Simulation summary

Q: What does r2SCAN give for the (110) NbPt₂ surface [Immm] (slab: large)?
A: The energy of adsorption of CO (r²SCAN meta-GGA) is -1.65 eV.

Q: What does r²SCAN+rVV10 give for CdBeO₂ [I-42d]?
A: The E_form is -2.06 eV atom⁻¹.